DFT results

## Ir [Fm-3m], cleavage through a sheet of W on Ir sites in the (111) plane, 3.91 W per nm² or 1 per 4 primitive cells of the plane, neutral cell, cut between atomic planes 2.22 Å apart
RPBE on rescaled r2SCAN geometries results
remark: the same calculation in r2SCAN missed its lab check
segregation energy per W atom from the bulk to the relaxed fracture surface (negative for an embrittler): 0.49 eV
relative shift of the relaxed separation work from the pure-crystal value: 7.2 %